DFT results

CsCl-type CaHg, at the r2SCAN equilibrium geometry
functional: PBEsol + Boltzmann transport with a constant relaxation time
remark: the same calculation in r2SCAN missed its lab check on Hall coefficients for a constant mean free path; the mean Hall coefficient's sign depends on the scattering that is assumed
ordinary weak-field Hall coefficient at 295 K (negative if electron-like): -0.001 ×10⁻¹⁰ m³/C

H-passivated Si(110) (one H per top Si atom) in which 4.8 H/nm² have been swapped for F, reaction H(surface) + 1/2 F2(g) → F(surface) + 1/2 H2(g), 1.25 nm² surface cell
functional: r²SCAN+rVV10
remark: this method missed its lab check on metals
mean reaction energy (from zero up to this coverage): -3.82 eV

O-site N dopant in amorphous InGaZnO (In/Ga/Zn = 3/1/1), where the host O had one 1.87 Å bond to Ga and three bonds to In of 2.18, 2.25 and 2.30 Å
functional: r2SCAN meta-GGA
remark: a learned potential made the glass; not checked against measurements, and a related check on crystals missed; a single hole may be bound too weakly; one site in one model
effective correlation energy U: 0.25 eV

O-site Cl dopant in amorphous InGaZnO (In/Ga/Zn = 4/2/3), host O site with Ga/Zn/Zn/In neighbours originally at 1.82/1.97/2.02/2.26 Å
functional: DD-PBE0
remark: a learned potential made the glass; not checked against measurements; one site in one model; includes a lasting rearrangement of the glass
reaction energy of filling the O vacancy (negative if favourable) (from ½Cl2, charge 0 when empty and +1 when filled, Fermi level at the conduction band minimum): -1.42 eV
reaction energy of filling the O vacancy (negative if favourable) (from ½Cl2, charge +2 when empty and +1 when filled, Fermi level at the conduction band minimum): -1.65 eV